DFT results

According to GGA-PBEsol, ordered Hf<sub>0.5</sub>Ti<sub>0.5</sub>Te<sub>2</sub> (space group Cmmm) has a volume per atom of 29.1 Å³ per atom.
At the DFT-LDA level, Fe<sub>4</sub>CoPt<sub>3</sub> (space group I4/mmm) (+2.4% biaxial strain in the (001) plane, other dimensions held) shows a DOS near E<sub>F</sub> (about ±0.2 eV) of 0.939 states/eV per atom, a spin polarization near the Fermi level of -58.74 % and a maximum local spin moment of 2.840 μ_B.